[r2SCAN meta-GGA] K₂BaBi₃O₉ (P-3m1, No. 164): average volume per atom = 15 Å³ per atom
[r2SCAN meta-GGA] DyCuGa₃ (I-4m2, No. 119): width of the spectral range with hyperbolic behavior = 0.00 eV, chroma in the L*a*b* color space = 2, L* = 77, colour coordinate a* = 2, CIELAB yellow-blue coordinate b* = 0.0, minimum ħω_p over polarizations = 3.68 eV